DFT results

According to DFT (r2SCAN), magnesium metavanadate (MgV2O6) in #12 ((001)-plane biaxial strain: +1.6%) has a n_∞ (orientational average) of 1.960.

At the DFT (PBEsol) level, CsRbCa2Sb2 in #99 shows a n_∞ (orientational average) of 2.517.

According to DFT (PBEsol), LuScIn2N4 in #166 has a n_∞ (orientational average) of 3.011.

According to r²SCAN+D3(BJ)-ATM, MgBiS2I in #12 has a n_∞ (orientational average) of 2.637.

According to DFT (PBEsol), ScSn2TaO6 in Amm2 has a n_∞ (orientational average) of 2.493.

According to DFT (PBEsol), SnGe3S8 in P-4 has a n_∞ (orientational average) of 2.469 and a birefringence (n_e − n_o) of 0.074.

According to DFT (PBEsol), Ba3TiSn2O9 in #164 has a n_∞ (orientational average) of 2.272 and a birefringence (n_e − n_o) of -0.009.

According to DFT (PBEsol), RbLaSe2 in #164 has a n_∞ (orientational average) of 2.301 and a birefringence (n_e − n_o) of -0.297.

According to DFT (PBEsol), ordered AlP0.8As0.2 in #119 has a n_∞ (orientational average) of 2.925.

According to DFT (PBEsol), GaAl2BN4 in #121 (under 6 GPa) has a n_∞ (orientational average) of 2.272 and a birefringence (n_e − n_o) of -0.049.

At the DFT (PBEsol) level, Cd3MgS3Se in #160 shows a n_∞ (orientational average) of 2.432.

At the DFT (PBEsol) level, KLiZnO2 in #156 shows a n_∞ (orientational average) of 1.924.

According to DFT (PBEsol), Ca2SSe in R-3m (-1.5% biaxial strain in the (0001) plane) has a n_∞ (orientational average) of 2.369 and a birefringence (n_e − n_o) of 0.001.

According to DFT (PBEsol), MgTiRhGa in #216 has a n_∞ (orientational average) of 4.839 and a birefringence (n_e − n_o) of 0.000.

According to N12, MgNb2O6 in C2/m has a n_∞ (orientational average) of 2.070.

According to DFT (r2SCAN), chalcopyrite silver aluminium diselenide in #122 has a n_∞ (orientational average) of 2.470. Experiment gives it a refractive index of 2.47 (chalcopyrite).

At the DFT (PBEsol) level, ScGaAl2N4 in P3m1 shows a n_∞ (orientational average) of 2.367 and a birefringence (n_e − n_o) of -0.017.

At the DFT (PBEsol) level, CsScS2 in R-3m shows a n_∞ (orientational average) of 2.482 and a birefringence (n_e − n_o) of -0.234.

According to DFT (PBEsol), SnGeSi2O8 in #65 has a n_∞ (orientational average) of 1.996.

At the DFT (PBEsol) level, lithium aluminum disulfide (LiAlS2) in #164 shows a n_∞ (orientational average) of 2.448 and a birefringence (n_e − n_o) of -0.165.

According to DFT (PBEsol), Zn7S4Se3 in #160 has a n_∞ (orientational average) of 2.568.

At the DFT (PBEsol) level, Zr3Pt4Sb4 in #121 shows a n_∞ (orientational average) of 4.145.

According to DFT (PBEsol), MgB2GeO6 in #148 has a n_∞ (orientational average) of 1.837 and a birefringence (n_e − n_o) of -0.147.

According to DFT (PBEsol), RbNa2CuO2 in I4mm has a n_∞ (orientational average) of 1.870.